Calculations on lead tantalum fluoride (PbTaF7) in P21/m with r2SCAN yield a CBM effective mass of 5.30 m0. Calculations on C18H12Br2F4N2 in P-1 with r2SCAN+rVV10 yield a CBM effective mass of 3.10 m0.